## C4CuN4Ni, neutral C_N center in a sheet, supercell of 20 atoms
PBEsol+DMFT results
maximum dynamically screened moment of a d shell in the paramagnetic state: 0.636 Bohr magnetons
largest equal-time local magnetic moment of any d shell: 0.836 Bohr magnetons